Computed values

Crystal, Space group, Case, Functional, Calculated energy gap [eV], lab value
HfPbSe3Te, P3m1, -, HISS, 0.00, -
Al2B3P5, Imm2, -, DFT (LDA), 0.15, -
NaLaAuAs (sodium lanthanum gold arsenide), F-43m, -, DFT-PBEsol, 0.25, -
h-MgO, -, -1.5% biaxial strain in the (11-20) plane, hybrid DFT (HSE06), 5.15, "unstrained MgO (rock-salt, Fm-3m): band gap = 7.8 eV (approximate)"
ZnGa2HfN4, I-42m, -, DD-r2SCANH+SOC, 3.81, -
HfSn2C3, P3m1, -, DD-RSH-CAM, 1.87, -
B2 RhIn, -, -, TM, 0.00, -
HgBe3STe3, Amm2, -, hybrid DFT (HSE06), 1.53, -
intermetallic YRh2Sn, I4/mmm, +3% shear strain between [110] and [001], r2SCAN+D3(BJ), 0.00, -
La3GaC (lanthanum gallium carbide), Pm-3m, on the lattice of Gd3GaC, HSE03, 0.00, -
PbBrI, R-3m, +2% biaxial strain in the (0001) plane, HSE06+D3, 2.91, -
intermetallic TaNi2Cu, Pmmm, on the lattice of TaPt2Cu, hybrid DFT (HSE06), 0.00, -